Experimentally, Al (Fm-3m) has a linear thermal expansion coefficient of 25 10⁻⁶/K. With PBEsol, fully quasi-harmonic, we obtain for alpha-Al a mean linear thermal expansion at 300 K in the full quasi-harmonic approximation by PBEsol of 22.9 10⁻⁶/K.
With PBEsol, fully quasi-harmonic, we obtain for MgAl3 [Pm-3m] a mean linear thermal expansion at 300 K in the full quasi-harmonic approximation by PBEsol of 23.0 10⁻⁶/K.